Computed values

(011)-oriented Sr3Ni6Sb4As2 surface [No. 71] by BEEF-vdW, on RPBE's structures => energy of adsorption Ead of carbon at the BEEF-vdW level 2.45 eV, ΔE_CH3* (BEEF-vdW) 0.94 eV, BEEF-vdW adsorption energy difference E_ads(C) − E_ads(CH3) 1.51 eV
In3MoO7 [P21], (10-2) surface by r2SCAN+U => E_ads (CO, metal/metalloid ion site) -0.43 eV
Ho2SiBr2 [No. 166] by HSE06 (remark: 4f levels left out) => calculated minimum direct energy gap 0.82 eV
TiNbSn [No. 63] by r2SCAN => mean atomic volume 19 Å³ per atom
double perovskite Sr2LuIrO6 by r2SCAN => crystal density 7.92 g/cm3, signed distance to the hull of all other phases (positive above) -36 meV atom⁻¹, cohesion energy 5.83 eV atom⁻¹, density of states at the Fermi energy 0.32 per eV per atom
(100)-oriented Ti4MoCo surface [No. 65] by r2SCAN => work function Φ 4.3 eV
MoO2(NO3)2 [No. 14] by r2SCAN+rVV10 => crystal density 2.89 g/cm3, signed distance to the hull of all other phases (positive above) -8 meV atom⁻¹, cohesion energy 4.39 eV atom⁻¹
SrGa2O4 [No. 182] by r2SCAN+rVV10 => crystal density 4.66 g/cm3, signed distance to the hull of all other phases (positive above) 96 meV atom⁻¹, cohesion energy 5.18 eV atom⁻¹
(0001)-oriented V2InN surface [No. 194] by r2SCAN => E_surf 1.8 J/m^2
Y2TiN3 [No. 164], neutral N-site vacancy by r2SCAN => change in total supercell magnetisation on introducing a vacancy 0.00 Bohr magnetons
SrTm2O4 [No. 62] by r2SCAN => crystal density 8.31 g/cm3, signed distance to the hull of all other phases (positive above) -20 meV atom⁻¹
Mg3Nb6O11 [No. 164], gap: G0W0, wavelength: 589, thickness: 500 by r2SCAN with spin-orbit coupling, by independent particles and with the shift to G0W0's gap => variation of the optical absorption onset with polarisation (SOC included) 0.00 eV, solar cell efficiency limit η_max at 500 nm absorber thickness including spin-orbit interaction 17.9 %, IPA optical dielectric constant including spin-orbit interaction 7.87
MgRhGe [No. 129] by r2SCAN => net spin moment 0.0 μB/atom
Pr2Pt3 [No. 64] by r2SCAN (remark: another defect is cheaper) => formation energy of the most stable exchange antisite pair 2.66 eV
MgCuAg2 [I4/mmm] by r2SCAN => mean atomic volume 16 Å³ per atom
(22-1)-oriented HgXe7I8F56 surface [No. 12] by r2SCAN+rVV10 => E_surf 0.2 J/m^2
Y5SiS4 [No. 87] by r2SCAN+rVV10 => net spin moment 0.0 μB/atom
ZrCd7Zn8Sn16Sb32 [No. 81] by r2SCAN+rVV10 => shear modulus μ 22 GPa, Young's modulus (Y) 56 GPa
DyBiTe3 [No. 160] by HSE06+D3 (remark: 4f levels left out) => calculated band gap 1.1 eV
In7AlAs8 [No. 216] by r2SCAN+rVV10 => E_form -0.4 eV atom⁻¹
(211)-oriented YPd3S4 surface [No. 223] by r2SCAN+rVV10 => work function Φ 5.0 eV
Ca2InSn [No. 38] by r2SCAN => net spin moment 0.0 μB/atom
(100)-oriented Cu2GeTe2S surface [No. 44] by r2SCAN => E_surf 0.3 J/m^2
Ca4RhZn [No. 15] by r2SCAN => E_form -0.3 eV atom⁻¹